Formula; Symmetry; Case; experimental value; Theory; Result
NaLi3Mg2Cd2Bi4; P-42m; -; -; Meep, on r²SCAN+rVV10 with the gap of HSE06; "wire-grid extinction ratio at 365 nm 54.4 dB; wire-grid transmittance at 365 nm 59 %"
cubic RuRh₃In₄; Im-3m, #229; -; -; PBEsol; resistivity at 300 K 3.9 μΩ cm
rhombohedral La₆PoO₁₂; R-3, #148; -; -; r2SCAN; volume 16.6 Å³/atom
monoclinic CoGaB₂O₆; C2/c, #15; -; -; r²SCAN+U; calculated band gap 2.95 eV
Ti3Mo4C7; R-3m; -; -; r2SCAN; formation energy -0.54 eV/atom
tetragonal ZnAl₂SnN₄; I-4, #82; temperature: 600, bands: hse06, doping: 21; -; Boltzmann transport with scattering in proportion to the density of states (r²SCAN's bands fitted to HSE06's, with spin-orbit coupling); Seebeck coefficient with 10²¹ holes per cm³ at 600 K, with scattering in proportion to the density of states 117 μV/K
α-NaAlO₂; -; -; density = 3.61 g/cm³ (α-NaFeO2 type, high-pressure form, synthesised at 110 kbar and 900 C); r2SCAN; "density 3.62 g/cm³; energy above competing phases 29 meV/atom; cohesive energy 5.37 eV/atom"
Ru2TiSb; I4/mmm; (112) surface; -; r²SCAN+rVV10; surface energy 1.37 J/m2